## O2 on Rh(111) with 9.9 preadsorbed O atoms per nm², 1.01 nm² cell
rev-vdW-DF2 results
remark: the layer rearranges into a higher form than its reference, and a lower one may exist; the search may have missed a lower arrangement of the layer
shortest bond from adsorbate O to surface Rh: 1.97 Å
O-O bond length within the adsorbate: 1.36 Å